Calculated properties

Within r2SCAN with the gap of HSE06, with independent particles, TlSbO<sub>2</sub> in Cc is found to have an extinction coefficient k of the film at 248 nm of 1.34 and an optical constant n of the film at a wavelength of 248 nm of 2.58. Within r2SCAN with the gap of HSE06, with independent particles, AlLiSiTe<sub>4</sub> in I-4 is found to have an extinction coefficient k of the film at 248 nm of 1.91 and an optical constant n of the film at a wavelength of 248 nm of 2.92. Within r2SCAN with the gap of HSE06, with independent particles, SrTi2SnO6 in Fm-3m is found to have an extinction coefficient k of the film at 248 nm of 1.47 and an optical constant n of the film at a wavelength of 248 nm of 3.27. MgTi2N3 in P-3m1 was studied in r2SCAN, with independent particles, where its extinction coefficient k of the film at 248 nm equals 1.52 and its optical constant n of the film at a wavelength of 248 nm equals 2.79.